{"compound": "reaction Al(hfac)* → Al* + hfac* on Al/Cu-terminated η2-CuAl(001) (axes b < c < a)", "system": "hfac: hexafluoroacetylacetonate", "method": "r²SCAN+rVV10//rev-vdW-DF2", "remark": "this method puts whole depositions too far uphill", "reaction energy (each species adsorbed separately) [eV]": 0.58}
{"compound": "B/P co-doped amorphous silica (3 B and 2 P per 14 Si, Si28B6P4O75 supercell)", "system": "reaction B-O + CH3OH → B-OCH3 + H-O of one molecule with one B-O bond, at one 1.37 Å bond picked for a low transition state, with the attacked B bonded to 3 O, and the leaving O to 1 B and 1 Si at an angle of 125° to the bond", "method": "r²SCAN on r²SCAN+rVV10 geometries", "remark": "the same calculation in r2SCAN+rVV10 missed its lab check on reaction energies; the glass is a bond-switching model", "reaction energy (from the free gas and the empty glass, negative if favourable) [eV]": 0.11}
{"compound": "reaction Ti(CH3)2(Cp)* → Ti(CH3)(Cp)* + CH3* on Si-terminated TiSi(210) (axes b < c < a)", "method": "optB88-vdW//rev-vdW-DF2", "remark": "this method puts whole depositions too far uphill", "reaction energy (each species adsorbed separately) [eV]": -0.14}
{"compound": "the reaction SiH2Br2* → SiHBr2* + H* on Mo/Si-terminated tetragonal MoSi2(110)", "method": "rev-vdW-DF2", "remark": "not checked against measurements", "reaction energy (each species adsorbed separately) [eV]": -0.05}
{"compound": "CH3C(CH)N* dissociating to CH2C(CH)N* + H* on Al/Cu-terminated θ-CuAl2(101)", "method": "RPBE//rev-vdW-DF2", "remark": "not checked against measurements; the surface itself rearranges", "reaction energy (each species adsorbed separately) [eV]": 0.55}
{"compound": "amorphous phosphosilicate with a 1:8 phosphorus-to-silicon atom ratio (represented by Si32P4O74)", "system": "reaction P-O + HBr → P-Br + H-O of one molecule with one P-O bond, lowest found in a search over such bonds", "method": "r²SCAN+rVV10", "remark": "this method missed its lab check on reaction energies; the glass is a bond-switching model", "reaction energy (from the free gas and the empty glass, negative if favourable) [eV]": -0.13}
{"compound": "splitting of W(CO)5* into co-products W(CO)4* and CO* on the (110) face of tungsten", "method": "rev-vdW-DF2", "remark": "this method puts whole depositions too far uphill; a ligand is bound by another atom than usual", "reaction energy (each species adsorbed separately) [eV]": -0.48}
{"compound": "LiF(100)", "system": "ligand transfer F* + Zn(acac)2 → acac* + ZnF(acac), which hands acac to a top Li atom (originally bonded to 5 F), 1.18 nm² cell", "method": "r²SCAN+rVV10", "remark": "not checked against measurements; the ligand ends on another atom", "reaction energy (from the separated reactants to the separated products) [eV]": 1.59}